DFT results

We ran HISS on V_O defect in the interface region of a-ZrO2 on a-Al2O3 (3.1 Å into the amorphous ZrO2 from interface 2, at a site bonded to 2 Zr) (remark: one site in one model; the glass itself may hold the carrier; not converged with the cell's size; the same calculation in HSE06 missed its lab check) and found that its thermodynamic charge-state transition energy (+1/0) measured from the valence band top of amorphous ZrO2 is 5.10 eV.